Calculated properties

DFT (PBEsol) predicts that BaHOI [P6_3mc] has an elastic stiffness c13 of 13.90 GPa, an elastic stiffness c33 of 59.08 GPa, an elastic stiffness c44 of 2.76 GPa, an isotropic Poisson ratio (VRH) of 0.375, a longitudinal acoustic velocity (polycrystalline average) of 2.908 km s⁻¹ and a transverse acoustic velocity vT in polycrystalline form of 1.299 km s⁻¹.
DFT (r2SCAN) predicts that Rh2Mo [I4/mmm] has an elastic stiffness c13 of 193.1 GPa, an elastic stiffness c33 of 436.4 GPa, an elastic stiffness c44 of 161.2 GPa, an isotropic Poisson ratio (VRH) of 0.290, a longitudinal acoustic velocity (polycrystalline average) of 6.183 km s⁻¹ and a transverse acoustic velocity vT in polycrystalline form of 3.361 km s⁻¹.
DFT (r2SCAN) gives Al4SnSb2Se [I-42m] (on the lattice of Ga4SnSb2Se) an elastic stiffness c13 of 41.80 GPa, an elastic stiffness c33 of 84.53 GPa, an elastic stiffness c44 of 39.05 GPa, an isotropic Poisson ratio (VRH) of 0.269, a longitudinal acoustic velocity (polycrystalline average) of 4.882 km s⁻¹ and a transverse acoustic velocity vT in polycrystalline form of 2.743 km s⁻¹.
DFT (r2SCAN) gives Nb2VW [P4/mmm] an elastic stiffness c13 of 161.3 GPa, an elastic stiffness c33 of 295.9 GPa, an elastic stiffness c44 of 10.54 GPa, an isotropic Poisson ratio (VRH) of 0.440, a longitudinal acoustic velocity (polycrystalline average) of 4.737 km s⁻¹ and a transverse acoustic velocity vT in polycrystalline form of 1.554 km s⁻¹.
DFT (r2SCAN) gives SrBa2Br6 [P-62m] an elastic stiffness c13 of 22.54 GPa, an elastic stiffness c33 of 45.15 GPa, an elastic stiffness c44 of 17.69 GPa, an isotropic Poisson ratio (VRH) of 0.305, a longitudinal acoustic velocity (polycrystalline average) of 3.307 km s⁻¹ and a transverse acoustic velocity vT in polycrystalline form of 1.751 km s⁻¹.
hybrid DFT (HSE06) predicts that Ga2CoIr2FeZr2 [P-4m2] has an elastic stiffness c13 of 146.3 GPa, an elastic stiffness c33 of 291.5 GPa, an elastic stiffness c44 of 115.7 GPa, a highest spin moment of any atom of 1.656 Bohr magnetons, an isotropic Poisson ratio (VRH) of 0.288 and a longitudinal acoustic velocity (polycrystalline average) of 5.327 km s⁻¹.
DFT (PBEsol) predicts that Sn2GaFe3 [P6/mmm] (remark: not the ground state) has an elastic stiffness c13 of 59.79 GPa, an elastic stiffness c33 of 260.8 GPa, an elastic stiffness c44 of 61.92 GPa, a highest spin moment of any atom of 1.795 Bohr magnetons, an orbital moment of the most magnetic element of 0.066 Bohr magnetons and an isotropic Poisson ratio (VRH) of 0.280.
DFT (PBEsol) gives NbRuCu [I4mm] an elastic stiffness c13 of 157.2 GPa, an elastic stiffness c33 of 359.4 GPa, an elastic stiffness c44 of 79.41 GPa and an isotropic Poisson ratio (VRH) of 0.376.
hybrid DFT (HSE06) predicts that LiK2Rb3Sb2 [R-3m] has an elastic stiffness c13 of 2.60 GPa, an elastic stiffness c33 of 31.07 GPa, an elastic stiffness c44 of 2.69 GPa, an isotropic Poisson ratio (VRH) of 0.301, a longitudinal acoustic velocity (polycrystalline average) of 2.620 km s⁻¹ and a transverse acoustic velocity vT in polycrystalline form of 1.398 km s⁻¹.
DFT (PBEsol) gives CoLaSiP [P4/nmm] (same cell size and shape as LaIrSiP) an elastic stiffness c13 of 37.37 GPa, an elastic stiffness c33 of 92.04 GPa, an elastic stiffness c44 of 33.32 GPa, a highest spin moment of any atom of 0.416 Bohr magnetons, an isotropic Poisson ratio (VRH) of 0.235 and a longitudinal acoustic velocity (polycrystalline average) of 4.831 km s⁻¹.
DFT (PBEsol) predicts that ordered Hg0.25Zn0.75Te [I-42m] has an elastic stiffness c13 of 39.25 GPa, an elastic stiffness c33 of 66.09 GPa, an elastic stiffness c44 of 28.60 GPa, an isotropic Poisson ratio (VRH) of 0.309, a longitudinal acoustic velocity (polycrystalline average) of 3.456 km s⁻¹ and a transverse acoustic velocity vT in polycrystalline form of 1.817 km s⁻¹.
rVV10 gives Cu2TeI6 [R-3] an elastic stiffness c13 of 11.64 GPa, an elastic stiffness c33 of 23.96 GPa, an elastic stiffness c44 of 5.53 GPa and an isotropic Poisson ratio (VRH) of 0.320.
DFT (PBEsol) gives RuMoSi [P-6m2] an elastic stiffness c13 of 105.5 GPa, an elastic stiffness c33 of 505.6 GPa, an elastic stiffness c44 of 83.39 GPa, an isotropic Poisson ratio (VRH) of 0.333, a longitudinal acoustic velocity (polycrystalline average) of 6.678 km s⁻¹ and a transverse acoustic velocity vT in polycrystalline form of 3.341 km s⁻¹.
DFT (PBEsol) predicts that Fe5CrSi2 [I4/mmm] (remark: doubtful) has an elastic stiffness c13 of 236.2 GPa, an elastic stiffness c33 of 341.2 GPa, an elastic stiffness c44 of 196.5 GPa, a highest spin moment of any atom of 2.308 Bohr magnetons, an isotropic Poisson ratio (VRH) of 0.292 and a longitudinal acoustic velocity (polycrystalline average) of 7.248 km s⁻¹.
DFT (LDA) gives Fe2MnB2 [P4/mbm] an elastic stiffness c13 of 239.5 GPa, an elastic stiffness c33 of 302.7 GPa, an elastic stiffness c44 of 229.6 GPa, a highest spin moment of any atom of 1.288 Bohr magnetons, a magneto-crystalline anisotropy energy per atom (positive values indicate an easy axis) of 0.004 meV/atom and a K_MCA (> 0 for an easy axis) of 0.085 MJ/m³.
rev-vdW-DF2 gives Bi2Te3 [C2/m] (remark: doubtful: it relaxed to a cell whose proportions differ from the given one's by over 8%) an elastic stiffness c13 of 16.18 GPa, an elastic stiffness c33 of 36.35 GPa, an elastic stiffness c44 of 8.33 GPa and an isotropic Poisson ratio (VRH) of 0.303.
DFT (r2SCAN) gives LaTlSe2 [R-3m] an elastic stiffness c13 of 26.68 GPa, an elastic stiffness c33 of 55.50 GPa, an elastic stiffness c44 of 22.86 GPa, an isotropic Poisson ratio (VRH) of 0.275, a longitudinal acoustic velocity (polycrystalline average) of 3.207 km s⁻¹ and a transverse acoustic velocity vT in polycrystalline form of 1.787 km s⁻¹.
DFT (PBEsol) predicts that KTlBr2 [R-3m] has an elastic stiffness c13 of 15.53 GPa, an elastic stiffness c33 of 23.78 GPa, an elastic stiffness c44 of 13.60 GPa, an isotropic Poisson ratio (VRH) of 0.314, a longitudinal acoustic velocity (polycrystalline average) of 2.441 km s⁻¹ and a transverse acoustic velocity vT in polycrystalline form of 1.272 km s⁻¹.
DFT (PBEsol) gives Li3Ru2Y [P6/mmm] an elastic stiffness c13 of 29.62 GPa, an elastic stiffness c33 of 114.9 GPa, an elastic stiffness c44 of 30.04 GPa, a highest spin moment of any atom of 0.266 Bohr magnetons and an isotropic Poisson ratio (VRH) of 0.376.
DFT (PBEsol) predicts that CuFeTi2 [P4/mmm] has an elastic stiffness c13 of 143.6 GPa, an elastic stiffness c33 of 206.9 GPa, an elastic stiffness c44 of 45.80 GPa, an isotropic Poisson ratio (VRH) of 0.368, a longitudinal acoustic velocity (polycrystalline average) of 5.950 km s⁻¹ and a transverse acoustic velocity vT in polycrystalline form of 2.721 km s⁻¹.
DFT (r2SCAN) predicts that PdCoTi4 [P4/mmm] has an elastic stiffness c13 of 125.8 GPa, an elastic stiffness c33 of 178.3 GPa, an elastic stiffness c44 of 88.64 GPa, a highest spin moment of any atom of 1.219 Bohr magnetons, an isotropic Poisson ratio (VRH) of 0.305 and a longitudinal acoustic velocity (polycrystalline average) of 5.995 km s⁻¹.
rVV10 gives NiCo4RhPt2 [P4/mmm] an elastic stiffness c13 of 155.3 GPa, an elastic stiffness c33 of 288.4 GPa, an elastic stiffness c44 of 125.4 GPa, a highest spin moment of any atom of 1.856 Bohr magnetons, a magneto-crystalline anisotropy energy per atom (positive values indicate an easy axis) of 0.655 meV/atom and a K_MCA (> 0 for an easy axis) of 8.067 MJ/m³.
DFT (r2SCAN) gives FePdAl2 [P4/mmm] an elastic stiffness c13 of 120.8 GPa, an elastic stiffness c33 of 305.4 GPa, an elastic stiffness c44 of 115.7 GPa, an isotropic Poisson ratio (VRH) of 0.255, a longitudinal acoustic velocity (polycrystalline average) of 6.829 km s⁻¹ and a transverse acoustic velocity vT in polycrystalline form of 3.919 km s⁻¹.
rev-vdW-DF2 predicts that Sc2S2Se [R3m] has an elastic stiffness c13 of 12.93 GPa, an elastic stiffness c33 of 47.98 GPa, an elastic stiffness c44 of 11.67 GPa and an isotropic Poisson ratio (VRH) of 0.246.
DFT (r2SCAN) predicts that BiNa2Cs [R-3m] has an elastic stiffness c13 of 1.55 GPa, an elastic stiffness c33 of 11.16 GPa, an elastic stiffness c44 of 4.89 GPa, an isotropic Poisson ratio (VRH) of 0.183, a longitudinal acoustic velocity (polycrystalline average) of 2.335 km s⁻¹ and a transverse acoustic velocity vT in polycrystalline form of 1.454 km s⁻¹.
DFT (PBEsol) predicts that arsenious oxide (As2O3) [P-42_1c] has an elastic stiffness c13 of 1.70 GPa, an elastic stiffness c33 of 109.3 GPa, an elastic stiffness c44 of 8.93 GPa, an isotropic Poisson ratio (VRH) of 0.141, a longitudinal acoustic velocity (polycrystalline average) of 2.693 km s⁻¹ and a transverse acoustic velocity vT in polycrystalline form of 1.742 km s⁻¹. When As2O3 (amorphous) is measured, the Poisson's ratio is 0.32.
DFT (PBEsol) gives Ni4PtPd2Mn [P4/mmm] an elastic stiffness c13 of 165.7 GPa, an elastic stiffness c33 of 256.2 GPa, an elastic stiffness c44 of 122.8 GPa, a highest spin moment of any atom of 3.494 Bohr magnetons, an isotropic Poisson ratio (VRH) of 0.310 and a longitudinal acoustic velocity (polycrystalline average) of 5.228 km s⁻¹.
DFT (r2SCAN) predicts that D022 zirconium trialuminide has an elastic stiffness c13 of 47.78 GPa, an elastic stiffness c33 of 215.4 GPa, an elastic stiffness c44 of 98.10 GPa, an isotropic Poisson ratio (VRH) of 0.176, a longitudinal acoustic velocity (polycrystalline average) of 7.507 km s⁻¹ and a transverse acoustic velocity vT in polycrystalline form of 4.708 km s⁻¹.
DFT (PBEsol) predicts that Pt5Cr [P4/mmm] has an elastic stiffness c13 of 217.8 GPa, an elastic stiffness c33 of 402.0 GPa, an elastic stiffness c44 of 90.82 GPa, a highest spin moment of any atom of 0.410 Bohr magnetons, a magneto-crystalline anisotropy energy per atom (positive values indicate an easy axis) of -0.006 meV/atom and a K_MCA (> 0 for an easy axis) of -0.068 MJ/m³.
hybrid DFT (HSE06) predicts that Rb2CaMgBi2 [P-4m2] has an elastic stiffness c13 of 10.79 GPa, an elastic stiffness c33 of 28.88 GPa, an elastic stiffness c44 of 7.38 GPa, an isotropic Poisson ratio (VRH) of 0.249, a longitudinal acoustic velocity (polycrystalline average) of 2.643 km s⁻¹ and a transverse acoustic velocity vT in polycrystalline form of 1.528 km s⁻¹.
DFT (PBEsol) predicts that LaYSbBi [R3m] has an elastic stiffness c13 of 46.15 GPa, an elastic stiffness c33 of 83.23 GPa, an elastic stiffness c44 of 49.13 GPa, an isotropic Poisson ratio (VRH) of 0.272, a longitudinal acoustic velocity (polycrystalline average) of 3.719 km s⁻¹ and a transverse acoustic velocity vT in polycrystalline form of 2.080 km s⁻¹.
DFT (PBEsol) gives Ag2CuAl [P4/mmm] an elastic stiffness c13 of 119.0 GPa, an elastic stiffness c33 of 139.1 GPa, an elastic stiffness c44 of 65.92 GPa, an isotropic Poisson ratio (VRH) of 0.366, a longitudinal acoustic velocity (polycrystalline average) of 4.570 km s⁻¹ and a transverse acoustic velocity vT in polycrystalline form of 2.102 km s⁻¹.